DFT results

When a neutral O atom on N's site in adsorbate-free GaN(10-10) at an in-plane lattice strain of −3.0% (surface cell area 1.24 nm²) is calculated with r2SCAN+rVV10 (remark: the dopant has lost some of that site's bonds; the reference has a trapped carrier, so it depends on that one's depth), the average O–host bond length for O in the third atomic layer is 1.92 Å.